Compound  System  Method  Pair binding energy for Fermi level at the host's own trapped hole's level (> 0 is attractive) [eV]  Pair binding energy for Fermi level in the middle of the gap (> 0 is attractive) [eV]  Pair binding energy for Fermi level at the conduction band minimum (> 0 is attractive) [eV]  Pair binding energy for neutral pair from neutral constituents (> 0 is attractive) [eV]
bixbyite Y2O3  hafnium–zirconium complex (Hf_{Y}–Zr_{Y})  HSE06 hybrid DFT  -0.30  -0.30  -0.03  0.26